First-principles data

crystal  functional  result
SiO2(100) (P4_12_12) deposited on cation-ordered rock-salt Li3NbO4(110)  r2SCAN+rVV10 with HSE06 band edges  valence band discontinuity ΔEv (positive if higher in SiO2) -1.08 eV; conduction band discontinuity ΔEc (positive if higher in SiO2) 0.991 eV
orthorhombic BaMgF4(010) deposited on cubic BaZrO3(110)  r2SCAN+rVV10 with HSE06 band edges  valence band discontinuity ΔEv (positive if higher in BaMgF4) -2.71 eV; conduction band discontinuity ΔEc (positive if higher in BaMgF4) 2.08 eV